Compound, Symmetry, Theory, Mixing energy relative to CuSbSeTe and CuSbSTe in the R3̄m structure [meV atom⁻¹]
Cu₄Sb₄SeS₃Te₄, "Pm, monoclinic", rev-vdW-DF2, 0.351